compound; symmetry; theory; static dielectric constant
AlGaInN3; Cm; GGA-PBEsol; 10.8